First-principles data

We ran optB88-vdW on Zr4PdLi (space group P4/mmm, no. 123) and found that its ΔEf is -0.20 eV atom⁻¹.

When TaTe4 (space group P4/mcc, no. 124) (+1.6% uniaxial strain along [001], other dimensions held) is calculated with DFT-PBEsol (remark: without LO-TO splitting), the maximum zone-center phonon frequency (no LO-TO splitting) is 180 1/cm.